Task: estimate the PBEsol on HSE06 geometries result for a Sr dopant on an Al site in w-aluminum nitride (charge +1, spin 1, about Cs symmetry, nucleus: N with 4 Al at 1.86 to 1.91 Å, 2.77 Å from the atom with the most spin, mean of 2 alike).
Answer: ¹⁴N isotropic hyperfine coupling constant 1.26 MHz, nitrogen-14 anisotropic hyperfine parameter (A∥ − a)/2 1.77 MHz, ¹⁴N nuclear quadrupole coupling constant -0.08 MHz and Voronoi spin population of the atom 0.067 electrons